S_Ge in germanium (most favourable atomic arrangement for each defect charge) was studied in DFT (r2SCAN), where its elastic dipole P at charge +1, Fermi level at the valence band maximum, with Pij = P δij (positive for expansion of the host) equals 2.8 eV. Pd on In's site in zinc-blende InP (space group F-43m) (in its lowest form at each charge) was studied in hybrid DFT (HSE06) (remark: the spin is unsure), where its principal value of the isotropic elastic dipole tensor, P, for q = 0 (positive = expansive) equals -5.2 eV. Sb_Ga in gallium antimonide (most favourable atomic arrangement for each defect charge) was studied in DD-r2SCAN (remark: not checked against measurements), where its principal value of the isotropic elastic dipole tensor, P, for q = 0 (positive = expansive) equals 8.5 eV. Within DFT (r2SCAN), Sb_Ga in gallium(III) phosphide (most favourable atomic arrangement for each defect charge) (remark: not checked against measurements) is found to have a principal value of the isotropic elastic dipole tensor, P, for q = 0 (positive = expansive) of 10.0 eV. Within DFT (PBEsol), Pd_Ta in B1 tantalum monocarbide (remark: not checked against measurements) is found to have a principal value of the isotropic elastic dipole tensor, P (positive = expansive) of 2.2 eV. Be_i in zincblende zinc sulphide (in the lowest-energy configuration along its migration path) was studied in DFT (PBEsol) (remark: not checked against measurements), where its elastic dipole P at charge +2, Fermi level at the valence band maximum, with Pij = P δij (positive for expansion of the host) equals 8.4 eV.